DFT results

## ditantalum nitride (Ta2N) (Pnnm)
DFT-PBE results
net magnetization: 0.00 μB per atom

## calcium sulfate (CaSO4) (I4_1/a)
r2SCAN+U results
theoretical min. direct gap: 6.89 eV